Calculated properties

Crystal  Symmetry  Case  Functional  Result
Sr4Rh3C5  C2/m  -  r2SCAN  electrons per atom (filled shells, Rh 4d) 8.3; band centre from the Fermi level (filled shells, Rh 4d) -2.30 eV; electrons per atom (filled shells, C 2p) 3.3; band centre from the Fermi level (filled shells, C 2p) -4.53 eV
Nb₃AuGa  P2₁3  -  r2SCAN  permittivity at 633 nm (ε1) 0.37; permittivity at 633 nm (ε2) 30
CsCu₂Br₃  Cmcm  -  r2SCAN+SOC  valence spin splitting 0.00 meV; valence spin splitting coefficient α 0.00 eV Å; conduction spin splitting 0.00 meV; conduction spin splitting coefficient α 0.00 eV Å
C14H14CdO8  P-1  -  HSE06  calculated band gap 3.88 eV
Ti2CuSi4  Cmcm  -  r2SCAN  plasma frequency 2.83 eV; rms Fermi velocity 3.75 ×10⁵ m/s; resistivity times mean free path 24.9 ×10⁻¹⁶ Ω m²; lowest plasma frequency 1.70 eV; highest plasma frequency 3.38 eV; resistivity times mean free path along best axis 17.7 ×10⁻¹⁶ Ω m²
Rh₇Zn  Fm3̄m  -  r2SCAN  permittivity at 633 nm (ε1) -33; permittivity at 633 nm (ε2) 23
RhPS4  P-1  -  HSE06  calculated band gap 2.11 eV
La₄P₃  I4̄3d  -  r2SCAN+rVV10  nearest neighbours (La–P) 2.96 Å
NbMoS₄  Pm  -  HSE06  sizes of the largest moments within atomic spheres (Mo) 0.36 μB
SrLaGa₄  P6/mmm  -  r2SCAN  mean Bader basin volume (Sr) 21.1 Å³; mean Bader basin volume (La) 23.8 Å³; mean Bader basin volume (Ga) 25.9 Å³
Ba₂AuSb₃  Fmmm  121Sb Mössbauer spectroscopy  r2SCAN+rVV10  mean isomer shift against InSb -0.64 mm/s
BaWN₃  C2/m  -  r2SCAN  r2SCAN gap without the coupling 1.41 eV
Rh3PdIn4  R-3m  -  r2SCAN  mean Bader charge (Rh) -0.71 e; mean Bader charge (Pd) -0.57 e; mean Bader charge (In) 0.67 e
Rb₂NiNp₃O₁₂  R3̄m  -  r2SCAN  formation energy -2.52 eV per atom
MgZnGa2  Cmcm  -  r2SCAN  nearest neighbours (Zn–Ga) 2.56 Å; nearest neighbours (Mg–Zn) 2.91 Å
YFe3Ge2  P63/mmc  -  r2SCAN  plasma frequency 3.81 eV; rms Fermi velocity 4.04 ×10⁵ m/s; resistivity times mean free path 14.8 ×10⁻¹⁶ Ω m²; lowest plasma frequency 2.13 eV; highest plasma frequency 4.42 eV; resistivity times mean free path along best axis 11.2 ×10⁻¹⁶ Ω m²